Simulation summary

PET-OMat-S (machine-learned potential) run on monoclinic Ta₃V₂C₅ (C2/m, no. 12), germanium replacing carbon (next to 3 Ta and 3 V), 1 in 15 finished: substitutional energy = 2.7 eV
PBEsol run on rhombohedral Fe₂Co₃(10-11) surface (R-3m, no. 166), 4.2 Å film (remark: not the ground state) finished: γ_surf = 2.8 J/m²